Computed values

Crystal, Case, Method, Remark, ΔE_seg of the lowest-energy segregation site vs. the most stable bulk Mo site (negative = favourable) [eV]
Ni at the grain boundary of a Σ7 (321)[-111] symmetric tilt bicrystal of bcc Mo, areal solute density 1.08 atoms/nm², RPBE, the same calculation in r2SCAN missed its lab check, -1.17